PBEsol on HSE06 geometries predicts that Si on Hf's site next to Zr on Hf's site in monoclinic HfO2 in P21/c (charge +1, spin 1/2, about C1 symmetry, nucleus: O with 3 Hf at 2.07 to 2.18 Å and 1 O at 2.18 Å, with the most spin) has an isotropic ¹⁷O hyperfine coupling a of -48.2 MHz, an axial ¹⁷O hyperfine coupling b (A∥ = a + 2b) of -70.0 MHz, a quadrupole coupling eQVzz/h of ¹⁷O of -6.02 MHz and a net spin on the atom (in its Voronoi cell) of 0.442 electrons.
HSE06 gives a cobalt-for-aluminum substitution in α-Al$_{2}$O$_{3}$ in R$\bar{3}$c, #167 (charge -1, spin 3/2, about C3 symmetry, nucleus: O with 3 Al at 1.81 to 1.92 Å and 1 Co at 1.97 Å, 1.97 Å from the atom with the most spin, mean of 3 alike) an isotropic ¹⁷O hyperfine coupling a of -13.3 MHz, an axial ¹⁷O hyperfine coupling b (A∥ = a + 2b) of -2.93 MHz, a quadrupole coupling eQVzz/h of ¹⁷O of 2.07 MHz, a field-gradient asymmetry η of 0.61, a net spin on the atom (in its Voronoi cell) of 0.047 electrons and a net s spin on the atom (in its PAW sphere) of 0.005 electrons.
DD-PBE0 on HSE06 geometries gives the niobium–carbon complex (Nb$_{\mathrm{Zr}}$–C$_{\mathrm{O}}$) in monoclinic O$_{2}$Zr in P2$_{1}$/c, #14 (charge -2, spin 1/2, on the O site with 4 Zr at a mean 2.21 Å, about C1 symmetry, nucleus: O with 2 Zr at 2.05 to 2.12 Å and 1 Nb at 2.10 Å, 2.1 Å from the atom with the most spin) an isotropic ¹⁷O hyperfine coupling a of 3.75 MHz, an axial ¹⁷O hyperfine coupling b (A∥ = a + 2b) of -2.45 MHz, a quadrupole coupling eQVzz/h of ¹⁷O of -1.52 MHz and a net spin on the atom (in its Voronoi cell) of 0.035 electrons.